Simulation summary

formula, space group, case, theory, remark, result
amorphous SiO2 with an areal fluorine density of 4.1 atoms/nm², -, "etch step (*O)3SiF + H2O(g) → (*O)2SiF(OH) + *OH (H2O breaking the Si-O back bond), 1.45 nm² slab cell, reaction at the Si with starting bonds of 1.56 Å to F and 1.61, 1.62 and 1.64 Å to O, of which the 1.62 Å one is cleaved", r2SCAN+rVV10, "one patch of a glass that a learned potential made; one site of one small amorphous model; the surface is metastable, as it has a lower form", Si-O distance at the transition state (a bond that the reaction forms) 1.79 Å; O-H distance at the transition state (a bond that the reaction forms) 1.43 Å; O-H distance at the transition state (a bond that the reaction breaks) 1.06 Å; Si-O distance at the transition state (a bond that the reaction breaks) 2.09 Å; lower bound on the transition state's imaginary frequency 413 cm-1
molybdenum, Im-3m, "cleavage through a sheet of Bi on Mo sites in the (100) plane, Bi areal density 2.52 nm⁻², i.e. 1 per 4 in-plane primitive cells, uncharged cell, interlayer spacing 1.58 Å at the cut", r2SCAN, r2SCAN probably overstates the clean faces' magnetism, "largest atomic magnetic moment (at a rigid opening of 2.2 Å) 0.47 μB; largest atomic magnetic moment (rigidly separated, far apart) 0.53 μB"
F-43m phase of BP with Ge-for-B substitution at 3.12% of the B positions (doping level 1.3×10²¹ cm⁻³), -, "neutral dopants on a regular lattice, r2SCAN cell of the dopant-free crystal, SOC off", HSE06 on r2SCAN geometries, not checked against measurements, "dopant scattering potential for electrons (rms matrix element times cell volume, between states 0.69 Å⁻¹ apart and 0.04 eV from the band edge) 12 eV Å³"
an intermediate of the gas-phase ligand exchange WHBr4 + BH3 → WH2Br3 + BH2Br, -, "doublet, with both the old and the new bonds", ωB97X-D3(BJ), -, B-Br distance (bond that the reaction forms) 2.01 Å; B-Br Mayer bond order (bond that the reaction forms) 0.98
F on O's site in amorphous Ga-Zn oxide (Ga:Zn = 1:2), -, "at an O site originally bonded to Zn at 1.95 Å, Zn at 1.97 Å, Zn at 2.00 Å, Zn at 2.02 Å", HSE06 (relaxed in HSE06), a learned potential made the glass; not checked against measurements; one site in one model; includes a lasting rearrangement of the glass, "reaction energy of filling the O vacancy (negative if favourable) (from ½F2, charge 0 when empty and +1 when filled, Fermi level at the conduction band minimum) -4.95 eV; reaction energy of filling the O vacancy (negative if favourable) (from ½F2, charge +2 when empty and +1 when filled, Fermi level at the conduction band minimum) -5.47 eV"
rutile germanium dioxide, P4_2/mnm, "Ge-site Mn, charge -1, spin 2, about D2h symmetry, nucleus: O with 3 Ge at 1.86 to 1.93 Å, 3.45 Å from the atom with the most spin, mean of 4 alike", HSE06, -, principal ¹⁷O hyperfine value (smallest in size) -0.24 MHz; principal ¹⁷O hyperfine value (middle in size) -0.37 MHz; principal ¹⁷O hyperfine value (largest in size) -1.07 MHz; core-polarization part of the isotropic ¹⁷O hyperfine coupling 0.05 MHz
monoclinic HfO2, P21/c, "Nb on Hf's site next to a vacancy of O, charge 0, spin 1/2, on the O site with 4 Hf at a mean 2.20 Å, about C1 symmetry, nucleus: Hf with 6 O at 2.03 to 2.24 Å, 3.41 Å from the atom with the most spin", HSE06, hardly checked against measurements for such a metal; the isotropic part lacks core polarization, isotropic ¹⁷⁷Hf hyperfine coupling a -11.9 MHz; axial ¹⁷⁷Hf hyperfine coupling b (A∥ = a + 2b) 0.85 MHz
HF-mediated Si–N bond cleavage in the Si(NH2)3-NH2 cluster model of SiN_x in water, -, "etchant 1 mol dm⁻³, 1 additional explicit solvent water, associative mechanism", ωB97M-V/SMD//B3LYP-D4, this method missed its lab check, electronic energy of the reactant complex relative to the separated reactants -46.0 kJ/mol; electronic energy of the first transition state relative to the separated reactants (Si-F forms) -32.6 kJ/mol; electronic energy of the first intermediate relative to the separated reactants (adduct) -106.6 kJ/mol; electronic energy of the second intermediate relative to the separated reactants (adduct) -106.6 kJ/mol; electronic energy of the second transition state relative to the separated reactants (Si-N breaks) -78.0 kJ/mol; electronic energy of the product complex relative to the separated reactants -151.9 kJ/mol
bare MgO(100) surface, -, "recoil ejection of Mg from the surface, initial kinetic energy 16.2 eV on the Mg atom 0.04 Å beneath the highest atom (Mg-O bonds to the surface: 5), velocity 25° from the outward normal at a random open azimuth, 1.41 nm² cell, 0 K, one trajectory", r2SCAN molecular dynamics, -, rise of the Mg (at 5.62 fs) 0.57 Å; rise of the Mg (at 10.74 fs) 1.06 Å; rise of the Mg (at 16.34 fs) 1.55 Å; rise of the Mg (at 22.65 fs) 2.03 Å; rise of the Mg (at 29.8 fs) 2.50 Å; rise of the Mg (at 39.22 fs) 3.03 Å
O at the Σ5 (310)[001] symmetric tilt grain boundary in fcc Al, -, "interstitial, 0.99 solute atoms/nm²", PBEsol + Landauer transport, the same calculation in r2SCAN missed its lab check on pure metals' clean boundaries; may not be converged, specific resistance added to the clean boundary's 0.063 fΩ m²; specific resistance 0.381 fΩ m²; mean electron reflection probability 36.6 %; Landauer conductance per area 0.9606 ×10¹⁵ S/m²
amorphous Ga2O3, -, "O atom (neighbours Ga at 1.92 Å (which has 4 O), Ga at 2.00 Å (4 O), Ga at 2.01 Å (5 O), Ga at 2.34 Å (5 O); 2.07 Å from the defect) at an O vacancy (charge +2; the missing O was bonded to 3 Ga; nearest metals Ga at 1.7 Å, Ga at 2.1 Å, Ga at 2.8 Å, Ga at 3.1 Å and Ga at 3.6 Å), 1 eV broadening, energy scale calibrated to ZnO's measured peak", LAK with a full core hole on r2SCAN geometries, not checked against measurements; a learned potential made the glass; includes a lasting rearrangement of the glass, peak cross-section of the O K-edge absorption (the only peak) 1.13 Mb
4H-silicon carbide, -, "interstitial W atom, polytype 4H, charge state 0", PBEsol (partly with r2SCAN force constants) + T-matrix, "not checked against measurements; from a small supercell, whose images affect the defect strongly; the force constants are rough", "lowest resonant phonon-scattering frequency (sharp or broad, from the scattering phase shifts) 4.3 THz"